| Compound | Space group | Case | Functional | Remark | Result |
|---|---|---|---|---|---|
| tetragonal InAlP₂ | No. 115 | point defect Wᵢ | DD-RSH-CAM | a lower state may be missing; spin-orbit coupling matters here, and is left out; less sure for a partly filled d or f shell; a charge may not be stable; this method missed its lab check | charge-state transition level (+2/+3) referenced to the VBM 0.26 eV; charge-state transition level (+2/+3) under the CBM 2.12 eV |
| 1T-HfS2 | P-3m1 | Te on S's site | DD-RSH-CAM | - | charge-state transition level (0/+4) referenced to the VBM 0.50 eV; charge-state transition level (0/+4) under the CBM 1.57 eV |